Task: estimate the PBEsol result for L11 PdPt (space group R-3m, #166).
Answer: formation energy per atom -0.04 eV/atom

Q: What does r²SCAN+rVV10 give for Ni4AuSn3 (space group P4/mmm)?
A: The formation energy per atom is -0.03 eV/atom.